{"formula": "Zr5TiN6", "sg": "C2/m", "case": "Nb substituting for Zr (site 1 of 3), 1 in 15", "xc": "r2SCAN+SOC", "density of states within about 0.4 eV of the Fermi level [states/eV per atom]": 0.374}
{"formula": "monoclinic ZrMoHfTaC2N2", "sg": "C2/m", "xc": "DFT (PBEsol)", "density of states within about 0.4 eV of the Fermi level [states/eV per atom]": 0.340, "highest zone-centre vibration of the computed cell [cm⁻¹]": 666.3}
{"formula": "triclinic Ag4Al7", "sg": "P1", "case": "neutral silver monovacancy (V_Ag) (site 4 of 4), 33-atom cell", "xc": "DFT-LDA", "density of states within about 0.4 eV of the Fermi level [states/eV per atom]": 0.332}
{"formula": "Hf2MnAu9", "sg": "P4/mmm", "xc": "N12", "density of states within about 0.4 eV of the Fermi level [states/eV per atom]": 0.924, "spin polarisation near the Fermi level [%]": -22.70, "largest spin moment on one atom [μB]": 3.957}
{"formula": "L12 CrPd3", "case": "neutral hydrogen interstitial (H_i), 32-atom cell", "xc": "DFT (PBEsol)", "density of states within about 0.4 eV of the Fermi level [states/eV per atom]": 1.095, "net spin moment of the cell [μB]": 0.000, "largest spin moment on one atom [μB]": 3.011}
{"formula": "orthorhombic Sc4PdGa3", "sg": "Pmm2", "case": "neutral scandium on the gallium site (Sc_Ga) (site 2 of 3), 32-atom cell", "xc": "hybrid DFT (HSE06)", "density of states within about 0.4 eV of the Fermi level [states/eV per atom]": 0.586}
{"formula": "orthorhombic MnFe5Co6", "sg": "Immm", "xc": "HSEsol", "density of states within about 0.4 eV of the Fermi level [states/eV per atom]": 0.124, "spin polarisation near the Fermi level [%]": 85.99, "largest spin moment on one atom [μB]": 3.646}
{"formula": "monoclinic PdNi7Ge4", "sg": "Pm", "case": "iridium incorporated on the nickel sublattice (Ir_Ni) (site 2 of 7), 1 in 14", "xc": "hybrid DFT (HSE06)", "density of states within about 0.4 eV of the Fermi level [states/eV per atom]": 0.263}
{"formula": "tetragonal TaFe2Ni9", "sg": "P4/mmm", "xc": "DFT (r2SCAN)", "density of states within about 0.4 eV of the Fermi level [states/eV per atom]": 0.554, "spin polarisation near the Fermi level [%]": -50.38, "largest spin moment on one atom [μB]": 3.316}
{"formula": "monoclinic Ba3Zn2Sn4", "sg": "C2/m", "xc": "hybrid DFT (HSE06)", "density of states within about 0.4 eV of the Fermi level [states/eV per atom]": 0.225}
{"formula": "Ba7Al13", "sg": "P-3m1", "case": "Si substituting for Al (6-fold site), 1 in 26", "xc": "optPBE-vdW", "density of states within about 0.4 eV of the Fermi level [states/eV per atom]": 0.461}
{"formula": "1T-NbSe2", "case": "zirconium incorporated on the niobium sublattice (Zr_Nb), 25% Zr", "xc": "DFT (r2SCAN)", "density of states within about 0.4 eV of the Fermi level [states/eV per atom]": 0.528}